r²SCAN with half a core hole gives an O atom (neighbours Ga at 1.81 Å (which has 4 O), In at 2.11 Å (5 O), In at 2.16 Å (6 O)) in a-InGaZnO (In:Ga:Zn = 3:2:1) (defect-free, melt-quenched sample 3, broadened by 1 eV, energy scale aligned to the experimental peak of ZnO) (remark: not checked against measurements; a learned potential made the glass) an O K-edge absorption cross section at the 1st of 3 peaks of 0.94 Mb, an absolute height of the 2nd of 3 peaks in the oxygen K-edge absorption spectrum of 1.09 Mb and an O K-edge absorption cross section at the 3rd of 3 peaks of 1.03 Mb.
LAK ΔSCF on r²SCAN geometries gives an O atom (neighbours Ga at 1.83 Å (which has 4 O), Ga at 1.84 Å (4 O), In at 2.33 Å (4 O); 3.62 Å from the defect) at an O vacancy (charge 0; the missing O was bonded to 1 In, 1 Ga and 1 Zn; nearest metals Zn at 1.5 Å, In at 1.6 Å, Ga at 2.6 Å, Ga at 3.3 Å and In at 3.7 Å) in InGaZnO4 quenched into the amorphous state at 3 K ps⁻¹ (remark: not checked against measurements; a learned potential made the glass) an O 1s XPS binding energy shift vs. the mean over O atoms in the defect-free film of 0.17 eV.